DFT results

Formula  System  Theory  Remark  Infrared intensity (per cell, field normal to the surface) [km/mol]
amorphous Si3N4 with 4.3 NH2 and 4.3 NH per nm²  band of the Si-N stretch of NH bonded to two Si (mixed with the Si-N stretch of NH2 bonded to Si; one mode per cell) at the reacting site before the step N-H* + Hf(NMe2)4 → N-Hf(NMe2)3* + HNMe2, 1.2 nm² cell  r2SCAN+rVV10  not checked against measurements; one small patch, and a learned potential made the glass  2.5
α-cristobalite SiO2(101) surface with 4.9 single silanol groups per nm²  band of the O-H stretch of OH bonded to Si (one mode per cell) at the reacting site after the step Sn-O-H* + HfCl4 → Sn-O-HfCl3* + HCl (earlier: SnCl4 binds at O-H and loses Cl as HCl, then H2O replaces the grafted group's Cl with OH, releasing HCl (three times)), lateral cell size 1.6 nm²  rev-vdW-DF2  not checked against measurements; the product may have lower forms  3.0
OH-terminated α-Al2O3(0001) with 15.3 bridging OH nm⁻²  band of the O-H stretch of hydrogen-bonded OH bonded to two Al and Ru (the higher in wavenumber of 2 such; one mode per cell) at the reacting site after the step O-H* + Ru(EtCp)2 → O-Ru(EtCp)* + EtCpH, lateral cell size 1.4 nm²  r2SCAN+rVV10  not checked against measurements; the product may have lower forms  6.9
otherwise H-covered Si(110)  band of the Si-Cl stretch of Cl bonded to Si (mixed with the motion of the slab's own bonds; one mode per cell) at the reacting site after the step GaCl3(g) → GaCl2* + Cl* (at two bonded surface atoms (bare Si and bare Si)), 1.3 nm² cell  r2SCAN+rVV10  not checked against measurements; the product may have lower forms  8.9
bare Mo(110)  band of the antisymmetric Mo-N stretch of NH2 bonded to two Mo (2 modes per cell) at the reacting site after the step N2H4 → NH2* + NH2* (N2H4 dissociates at its N-N bond), 1.1 nm² cell  PBEsol  not checked against measurements; the product may have lower forms  0.0
amorphous InGaZnO4 with 6.9 OH per nm²  band of the C-C stretch of CH3 bonded to C (mixed with the O-C stretch of CH bonded to two C and O; the lower in wavenumber of 2 such; one mode per cell) at the reacting site before the step O-AlMe(OiPr)* + H2O → O-Al(OH)(OiPr)* + CH4 (earlier: AlMe2(OiPr) monomer binds at O-H and loses Me as CH4), 1.2 nm² cell  rev-vdW-DF2  not checked against measurements; one small patch, and a learned potential made the glass  37
NH2/H-terminated AlN(10-10) (one NH2 on each surface Al, one H on each surface N)  band of the bend of NH bonded to three Al (the 2nd highest in wavenumber of 4 such; one mode per cell) at the reacting site after the step N-H* + HfCl4 → N-HfCl3* + HCl, lateral cell size 0.9 nm²  PBEsol  not checked against measurements; the product may have lower forms  3.9